Computed values

r2SCAN gives BiGaTeO6 [P312, #149] (600 K) a cubic forces at classical thermal displacements percent of harmonic of 18, a four phonon percent of heat carrying phonons scattering of 14 and a tunnelling percent of conductivity of 15.

r2SCAN gives Ca2Pt3Si [R-3m, #166] a resistivity rise at 300 K of 0.36 % per K, a resistivity at 77 K of 3.6 μΩ cm, a resistivity of 8nm wire along best of three axes at 300 K of 22 μΩ cm, a current weighted mean free path at 300 K of 7.2 nm, a Drude lifetime at 300 K of 9.0 fs and an electronic thermal conductivity by Wiedemann Franz at 300 K of 33 W/(m K).

r2SCAN gives Hg6Si2O7 [C2/m] a highest phonon frequency of 1143 cm-1, a highest longitudinal phonon frequency at gamma of 1143 cm-1, a mean phonon frequency of 321 cm-1, a Debye temperature of the mean phonon frequency of 616 K, a widest phonon gap of 198 cm-1 and a zero point energy of 59.7 meV/atom.

r2SCAN+rVV10 predicts that BaAu2SnS4 [C222_1, #20] has a formation energy of -0.89 eV/atom.

r2SCAN+U gives MnGeTeO6 [P312, #149] a rms displacement along one axis at 298 K (Mn) of 0.082 Å, a rms displacement along one axis at 298 K (Ge) of 0.063 Å, a rms displacement along one axis at 298 K (Te) of 0.058 Å and a rms displacement along one axis at 298 K (O) of 0.075 Å.

r2SCAN gives CaGa2Al2 [I4/mmm, #139] a highest mode slope of 5.4 cm-1/GPa, a highest mode Gruneisen parameter of 1.18, a least Gruneisen parameter of modes from 50 cm-1 of 1.18 and a bulk modulus of 66 GPa.

r2SCAN gives Li2Ba2US5 [C2/m] (at 300 K) a frequency below which heat is carried in 100 nm grains (50%) of 51 cm-1 and a frequency below which heat is carried in 100 nm grains (90%) of 161 cm-1.

HSE06 predicts that Tl2Au2P2Se6 [C2/m, #12] has an electronic permittivity of 7.82, a refractive index of 2.80, a birefringence of 0.095, a reflectance below the gap of 0.224 and an electronic polarisability of 51.8 Å³ per formula unit.

HSE06 with spin–orbit coupling predicts that electron transport in LaPdSbO6 [P312, #149] has a Seebeck coefficient at 600 K (doping 1e+18 per cm³) of -763 μV/K, a Seebeck coefficient at 600 K (doping 1e+19 per cm³) of -565 μV/K, a Seebeck coefficient at 600 K (doping 1e+20 per cm³) of -368 μV/K and a Seebeck coefficient at 600 K (doping 1e+21 per cm³) of -181 μV/K.

r2SCAN with spin–orbit coupling predicts that SrBiS2F [P4/nmm] (remark: The undoped crystal's own electrons and holes change the coefficient by 10 μV/K or more up to 10¹⁸ per cm³ at 600 K and up to 10¹⁹ at 900 K, and the second set's often at heavier doping and lower temperature too. Those values, of which some even have their sign reversed, hang on the gap, and on giving electrons and holes the same relaxation time. r2SCAN usually makes a gap too narrow. HSE06 gives these bands a gap of 0.70 eV) has a undoped conductivity over relaxation time (300 K) of 0.00053 ×10¹⁸ per Ω m s, a undoped conductivity over relaxation time (600 K) of 0.14 ×10¹⁸ per Ω m s and a undoped conductivity over relaxation time (900 K) of 1.0 ×10¹⁸ per Ω m s.

HSE06 with spin–orbit coupling predicts that electron transport in K2Zn(NH2)4 [P-1, #2] has a Seebeck coefficient at 900 K (doping 1e+18 per cm³) of -535 μV/K, a Seebeck coefficient at 900 K (doping 1e+19 per cm³) of -339 μV/K and a Seebeck coefficient at 900 K (doping 1e+20 per cm³) of -157 μV/K.

r2SCAN+rVV10 gives HgZn3Te4 [Pmn2_1, #31] (300 K) a frequency below which heat is carried in 100 nm grains (50%) of 47 cm-1 and a frequency below which heat is carried in 100 nm grains (90%) of 91 cm-1.

HSE06 with spin–orbit coupling gives electron transport in AlAsO4 [P3_121, #152] a Seebeck coefficient at 600 K (doping 1e+18 per cm³) of -491 μV/K, a Seebeck coefficient at 600 K (doping 1e+19 per cm³) of -296 μV/K and a Seebeck coefficient at 600 K (doping 1e+20 per cm³) of -123 μV/K.

r2SCAN+U predicts that K2NaCo(NO2)6 [Fm-3] has a rms displacement along one axis at 0 K (K) of 0.066 Å, a rms displacement along one axis at 0 K (Na) of 0.080 Å, a rms displacement along one axis at 0 K (Co) of 0.039 Å, a rms displacement along one axis at 0 K (N) of 0.056 Å and a rms displacement along one axis at 0 K (O) of 0.073 Å.

r2SCAN predicts that L10 MnIr (300 K) has a median free path (heat carriers) of 49 nm, a median speed (heat carriers) of 2.4 km/s and a median lifetime (heat carriers) of 18 ps.

r2SCAN gives MnRh2Se4 [Fd-3m, #227] a vibrational free energy (50 K) of 33 meV/atom, a vibrational free energy (100 K) of 30 meV/atom, a vibrational free energy (200 K) of 12 meV/atom, a vibrational free energy (298 K) of -15 meV/atom, a vibrational free energy (600 K) of -143 meV/atom and a vibrational free energy (1000 K) of -372 meV/atom.